Computed values

Ge3 Ni4 Y2 Zn1 in C222, copper at the nickel position (Cu_{Ni}) (site 2 of 3), 1 in 12 by r2SCAN+rVV10 (remark: doubtful: it includes the strain energy of another functional's geometry) => ΔE_sub 0.4 eV
orpiment (As2S3), bismuth at the arsenic position (Bi_{As}) (site 2 of 2), 1 in 16 by DFT (LDA) (remark: doubtful: it includes the strain energy of another functional's geometry) => ΔE_sub -0.2 eV
Cu3 Nb1 S3 Se1 in R3m, phosphorus at the selenium position (P_{Se}), 1 in 4 by OFR2 (remark: doubtful: it includes the strain energy of another functional's geometry) => ΔE_sub 1.6 eV
Al3 Fe2 Si1 in Fd-3m, antimony at the iron position (Sb_{Fe}), 1 in 8 by MACE-MPA-0 (machine-learned potential) => ΔE_sub 3.6 eV
Mg1 O3 V1 in Cmcm, iron at the vanadium position (Fe_{V}), 1 in 8 by DFT (LDA) (remark: doubtful: it includes the strain energy of another functional's geometry) => ΔE_sub 3.8 eV
Cu4 Ga1 In3 O8 in P2/m, sulfur at the oxygen position (S_{O}) (site 3 of 4), 1 in 16 by r2SCAN+D4 (remark: doubtful: it includes the strain energy of another functional's geometry) => ΔE_sub 2.6 eV
Al5 As7 In3 P1 in Cm, zinc at the aluminum position (Zn_{Al}) (site 2 of 5), 1 in 15 by MACE-MPA-0 (machine-learned potential) => ΔE_sub 0.7 eV
Ge5 Si3 in P-4m2, antimony at the germanium position (Sb_{Ge}) (site 3 of 3), 1 in 20 by OFR2 (remark: doubtful: it includes the strain energy of another functional's geometry) => ΔE_sub 1.0 eV
MnZn2O3 in Cc, F substituting for O (site 1 of 3), 1 in 18 by DFT-PBEsol (remark: doubtful: it relaxed to a cell whose proportions differ from the given one's by over 8%) => ΔE_sub 0.2 eV
Cu2 Se3 Si1 in Imm2, arsenic at the selenium position (As_{Se}) (next to 3 Cu and 1 Si), 1 in 15 by SOGGA => ΔE_sub 1.0 eV
LaSc2Zn in P4/mmm, Zr substituting for Sc, 1 in 16 by DFT-HSE06 => ΔE_sub 0.3 eV
Al1 Cu1 Se1 Te1 in Cc, antimony at the tellurium position (Sb_{Te}), 1 in 8 by PET-MAD-S 1.6 (machine-learned potential) => ΔE_sub 1.2 eV
B2 RuSi, lithium at the silicon position (Li_{Si}), 1 in 16 by r2SCAN+rVV10 (remark: doubtful) => ΔE_sub -0.5 eV
Al2 Cu1 O4 in I4_1/amd, magnesium at the copper position (Mg_{Cu}), 1 in 4 by DFT-r2SCAN (remark: doubtful: the cells may differ in a second way, such as a distortion that only some of them made, so their differences needn't come from the stated change) => ΔE_sub -5.6 eV
NaCl-type GaN, vanadium at the gallium position, 1 in 16 by DFT-PBEsol => ΔE_sub -0.8 eV
Ge1 O4 Si1 in Pmmm, chlorine at the oxygen position (Cl_{O}) (next to 3 Ge), 1 in 32 by r2SCAN+rVV10 (remark: doubtful: it includes the strain energy of another functional's geometry) => ΔE_sub 8.5 eV